ordered Ta$_{0.5}$Nb$_{0.5}$N [Ama2, No. 40], -0.8% biaxial strain in the (100) plane
functional: MACE-MPA-0 (machine-learned potential)
atomic volume: 10.8 Å³/atom

Zr$_2$Nb$_3$N$_5$ [R$\bar{3}$m, No. 166]
functional: MACE-MPA-0 (machine-learned potential)
atomic volume: 11.5 Å³/atom